ωB97M-V//ωB97X-D3(BJ) predicts that gaseous Sc(SMe)3 (name: tris(methanethiolato)scandium) has a S 3p character of the orbital vacated on vertical ionization of 83 %, a Sc 3d character of the orbital vacated on vertical ionization of 8 %, a H 1s character of the orbital vacated on vertical ionization of 5 % and an rms radius of the hole orbital for vertical ionization of 1.6 Å.